DFT results

reduced-density amorphous InGaZnO4 (ρ = 5.24 g cm⁻³), O atom (bonded to 2 In and 1 Zn at 1.90 to 2.09 Å), defect-free, quenched sample 3
functional: HSE06 on r2SCAN geometries
remark: such values missed their lab check; a learned potential made the glass
¹⁷O quadrupole coupling constant (C_Q): 4.17 MHz

ring-opening reaction of cyclo[C(CH3)(NCH3)N(CH3)Si]* to adsorbed SiC(CH3)(NCH3)2 over Ir(111)
functional: rev-vdW-DF2
remark: not checked against measurements
energy change of the surface reaction, each species adsorbed on its own: 2.24 eV

gas-phase reaction AlEt2Cl + NH3 → AlEtCl(NH2) + C2H6
functional: transition-state theory on ωB97M(2)//PBE0-D3(BJ)
remark: not checked against measurements; the barrier from the reactants' complex may be much higher
log10 of the effective first-order rate constant in s⁻¹ for 100 Pa of coreactant at 200 °C: 0.0
log10 of the effective first-order rate constant in s⁻¹ for 100 Pa of coreactant at 300 °C: 0.4
log10 of the effective first-order rate constant in s⁻¹ for 100 Pa of coreactant at 400 °C: 0.8

antipolar Pbca-Hf0.5Zr0.5O2 with 18.8% of the host cations replaced by tin, stress-free, one quasi-random Hf13Zr13Sn6O64 cell
functional: r2SCAN+rVV10
effective coordination of O atoms: 3.5
average first-shell bond length of O: 2.137 Å

gaseous SnF4, name: tin tetrafluoride
functional: ωB97M-V//ωB97X-D3(BJ)
F 2p component of the MO emptied upon vertical ionization: 98 %
√⟨r²⟩ of the orbital emptied upon vertical ionization: 1.9 Å

(101)-oriented α-cristobalite SiO2 with 2.4 O–TMS and 2.4 OH surface groups per 100 Å², band of the rock of CH3 bonded to Si (mixed with the antisymmetric Si-C stretch of CH3 bonded to Si; motion of the slab's own bonds; the 3rd highest in wavenumber of 3 such; 12 modes per cell), 1.6 nm² cell
functional: r2SCAN+rVV10
remark: such values missed their lab check in r2SCAN+rVV10; one of several forms of this termination; less sure, as it couples to atoms that were held
harmonic band position averaged over modes with intensities as weights: 682 cm^-1
harmonic band position after H → D exchange: 534 cm^-1

perovskite-type GdScO3, (001) film at +1% biaxial strain, space group P21/m, pseudocubic axes a ≤ b, single domain at 0 K and fixed strain
functional: r2SCAN+rVV10 with PBEsol's Born charges and ε∞
remark: not checked against measurements
isotropic average of the static dielectric tensor: 25.4
static ε_r perpendicular to the film surface: 22.4
static relative permittivity along the a axis: 25.0
static κ along the b axis: 28.9
static permittivity parallel to the c axis: 22.3

(20-25) symmetric tilt grain boundary about the [1-210] axis in hcp Os
functional: r2SCAN + Landauer transport
remark: this method missed its lab check; a lower structure may exist; may depend on the cell's size; may not be converged
Sharvin-corrected specific resistance: 0.823 fΩ m²
average electron reflection coefficient: 54.9 %
area-normalised Landauer conductance, G/A: 0.6663 ×10¹⁵ S/m²